First-principles data

LiPdSb (space group F-43m, no. 216) by r2SCAN meta-GGA → total magnetic moment per atom 0.00 μB per atom
LiSrP (space group P63/mmc), temperature: 600, bands: hse06, carriers: electrons, doping: 19 by r2SCAN's bands fitted to HSE06's (with spin-orbit coupling) → bandgap of the input band structure (HSE06 with SOC) 2.05 eV
defect chalcopyrite ZnGa2S4 (space group I-4), temperature: 300, bands: hse06, carriers: holes, doping: 19 by r2SCAN's bands fitted to HSE06's (with spin-orbit coupling) → bandgap of the input band structure (HSE06 with SOC) 3.47 eV
VSbO4 (space group Pmn21) by at 0 K, PBEsol → largest clamped electro-optic coefficient 5.77 pm/V, maximum clamped electro-optic figure of merit n³r 58.5 pm/V, highest ratio of constant-strain n³r to relative permittivity along the field 5.53 pm/V
LiNbWO6 (space group R3) by r2SCAN+rVV10 → total magnetic moment per atom 0.00 μB per atom
TaNbSe2Cl2 (space group Pmn21) by optB86b-vdW → calculated minimum direct energy gap 0.89 eV
K2ZnF4 (space group I4/mmm) by DD-r2SCANH with spin-orbit coupling → DD-r2SCANH minimum direct gap minus fundamental gap 1.19 eV
ZnIn2ZrS4 (space group P2/m, no. 10) by r2SCAN+rVV10 → calculated minimum direct energy gap 0.15 eV
LuTaO4 (space group I41/a, no. 88) by r2SCAN meta-GGA → formation energy from the elements -3.51 eV/atom
BaZnO2 (space group P3121, no. 152) by a calculation of effective masses (r2SCAN on HSE06's structure, without spin-orbit coupling) → abs(Ev↑ − Ev↓) 0.00 eV
Na3(NH2)2Br (space group P-1, no. 2) by HSE06+D3 → calculated minimum direct energy gap 3.74 eV, theoretical density 2.33 g/cm3, E_hull (compound itself excluded from the hull) 21 meV per atom
BiHg2F5 (space group Pmc21, no. 26) by r2SCAN meta-GGA → clamped-ion dielectric permittivity ε(∞) 3.48, min. optical phonon freq. (Γ point) 34 1/cm, highest Γ-point phonon frequency including LO–TO splitting 459 1/cm